Computed values

According to r2SCAN+rVV10, an inhibitor layer of butanethiol (bound by BuSH + OH* → C4H9S* + H2O) on hydroxylated monoclinic ZrO2(-111), with 4.5 bridging OH per nm² (1.33 nm² cell, 0.8 molecules per nm²) has an average sulfur–zirconium distance for the bonds that attach the adsorbate to the surface of 2.75 Å, a mean Bader charge of the largest adsorbed fragment of a molecule of -0.62 e and an inhibitor-induced change in the dipole moment of the cell, relative to the uninhibited surface, positive if its positive end points away from the surface of -0.03 e Å.